## Th diffusion along the fcc-Ir (001) Σ5 twist grain boundary
r2SCAN results
remark: this method missed its lab check
migration barrier of the pair of substitutional Th and a vacancy on Ir sites (along [310]): 4.48 eV
migration barrier of the pair of substitutional Th and a vacancy on Ir sites (along [-130]): 4.48 eV